DFT results

Crystal; Space group; Theory; Remark; Energy of mixing from KNaCd2Bi2 and KNaCd2As2 in the P4mm structure [meV/atom]
KNaCd2BiAs; #44; LDA; doubtful: it includes the strain energy of another functional's geometry; 15.41